* LaRuSn (P4/nmm): LAK volume 26.6 Å³/atom
* trigonal GeSi2 (P-3m1, #164): SCAN theoretical band gap 0.76 eV
* Cd2HgS2Te (Imm2), +3% biaxial strain in the (010) plane: DFT-LDA (remark: without LO-TO splitting) highest zone-center phonon frequency 271 cm-1
* trigonal Pt2Se3Te (P3m1, #156): vdW-DF-cx volume 21.0 Å³/atom
* monoclinic AlGaIn2Se4 (C2, #5), (001) in-plane biaxial strain of +4.5%: hybrid DFT (HSE06) theoretical smallest direct gap 2.244 eV
* orthorhombic HgSrBaP2 (Cmc21, #36): DFT (r2SCAN) lowest optical phonon at the zone centre (negative if imaginary) 47.09 cm⁻¹
* cubic Co4Al3Ti (Im-3m, #229): r2SCAN+SOC density of states within about 0.4 eV of the Fermi level 0.585 states/eV per atom
* YSbO4 (I41/amd): DFT (r2SCAN) theoretical band gap 3.19 eV